Computed values

TlGaSeTe (space group Ima2) was studied in MACE-MPA-0 (machine-learned potential), where its energy relative to the ordered Fmmm structure equals -0.312 meV/atom.

Within DFT-PBEsol, Ti$_4$Si$_3$Ge (space group C2/m) (remark: doubtful: it includes the strain energy of another functional's geometry) is found to have an energy relative to the ordered Fmmm structure of -4.165 meV/atom.